First-principles data

PET-MAD-S 1.6 (machine-learned potential) gives Ca4Mg4SeSTe6 (space group Pm) (remark: doubtful: the cell and its end members may not have kept one structure) a mixing enthalpy with respect to Pm Mg8SeSTe6 and Pm Ca8SeSTe6 of 32.21 meV atom⁻¹.
r2SCAN meta-GGA predicts that CaMg7SeSTe6 (space group Pm) (remark: doubtful: the cell and its end members may not have kept one structure) has a mixing enthalpy with respect to Pm Mg8SeSTe6 and Pm Ca8SeSTe6 of 24.70 meV atom⁻¹.